Computed values

According to HSE, LiZnBr3 (lithium zinc bromide) [P21/m, no. 11] has a calculated E_gap of 4.74 eV. According to HSE, KBiPo2 [R-3m] has a calculated E_gap of 0.92 eV. According to r²SCAN, At4O12Pb [P-1, no. 2] has a calculated E_gap of 2.30 eV. According to r²SCAN, Na4OsH6 (sodium osmium hydride) [R-3c, no. 167] has a calculated E_gap of 2.53 eV. At the r²SCAN level, MgZr2Ge2 [P4/mbm] shows a calculated E_gap of 0.00 eV. At the HSE level, Ba6OSSn2 [Fm-3m, no. 225] shows a calculated E_gap of 0.00 eV. According to r²SCAN, MgCr6Ge6 (magnesium chromium germanide) [Amm2, no. 38] has a calculated E_gap of 0.00 eV. According to HSE, GdOSbZn [P4/nmm, no. 129] has a calculated E_gap of 0.97 eV. According to HSE, KAlMo2O8 (potassium aluminum molybdenum oxide) [P-3m1, no. 164] has a calculated E_gap of 5.42 eV. At the HSE level, CsRb3Au2P2 [Pm] shows a calculated E_gap of 1.41 eV. At the HSE level, Tl3Sr2NpS6 (thallium strontium neptunium sulfide) [C2/m, no. 12] shows a calculated E_gap of 1.34 eV. At the r²SCAN level, Y6CoAs2 [Imm2] shows a calculated E_gap of 0.00 eV. At the HSE level, As2O13Pb8 [C2/m, no. 12] shows a calculated E_gap of 3.14 eV. According to HSE, BiCuIn4Se8 (bismuth copper indium selenide) [R3m, no. 160] has a calculated E_gap of 0.14 eV. According to HSE, Nb2O12SSi2 [Cc, no. 9] has a calculated E_gap of 4.84 eV. At the HSE level, Cr7TiO12 [P1] shows a calculated E_gap of 1.99 eV. According to HSE, LiBr·H2O [Pmma] has a calculated E_gap of 5.79 eV. According to HSE, MoFeSn intermetallic [F-43m, no. 216] has a calculated E_gap of 0.57 eV. According to r²SCAN, Au5Ga [Cmmm] has a calculated E_gap of 0.00 eV. According to HSE, C7H7CoNO6 [C2/c, no. 15] has a calculated E_gap of 3.75 eV. At the HSE level, F6Hg3S2V [C2/m, no. 12] shows a calculated E_gap of 3.06 eV. At the HSE level, Ca2Ag3F7 (calcium silver fluoride) [Cmc21, no. 36] shows a calculated E_gap of 3.30 eV. At the r2SCAN+U+rVV10 level, RbTlFeBr4 (rubidium thallium iron bromide) [P21, no. 4] shows a calculated E_gap of 2.77 eV. At the HSE level, MnTiVS4 (manganese titanium vanadium sulfide) [Cm, no. 8] shows a calculated E_gap of 0.55 eV. At the r²SCAN level, Hf3PdSb7 (hafnium palladium antimonide) [Pnma, no. 62] shows a calculated E_gap of 0.00 eV. At the HSE level, ScZn3P3 (scandium zinc phosphide) [P63/mmc, no. 194] shows a calculated E_gap of 0.76 eV. According to HSE, CaGaNbO5 [C2/c] has a calculated E_gap of 4.55 eV. At the HSE level, Cs3RbAu2Sb2 [Pm] shows a calculated E_gap of 1.52 eV. According to r²SCAN, MgIn2 intermetallic [Cmcm, no. 63] has a calculated E_gap of 0.00 eV. At the r²SCAN level, NiPtCuGa intermetallic [Pmmm, no. 47] shows a calculated E_gap of 0.00 eV. At the r²SCAN level, Rb3CaCd2F9 (rubidium calcium cadmium fluoride) [P-3m1, no. 164] shows a calculated E_gap of 5.04 eV. At the HSE level, TiSnSe4 [C2/m] shows a calculated E_gap of 0.00 eV.